- Cl at the Cu Σ11 (113) symmetric tilt GB with [11̄0] tilt axis (fcc), Γ = 1/0.85 atoms/nm²: RPBE (remark: only its sign in r2SCAN was checked against measurements) Rice-Wang change in work of separation per solute atom, solute at its most stable site on either fracture surface (negative if embrittling) -3.35 eV
- bcc Mo bicrystal with Zn at its Σ3 (110) twist boundary, Γ = 1/0.84 atoms/nm²: GGA-PBEsol (remark: only its sign in r2SCAN was checked against measurements) Rice-Wang change in work of separation per solute atom, solute at its most stable site on either fracture surface (negative if embrittling) -0.90 eV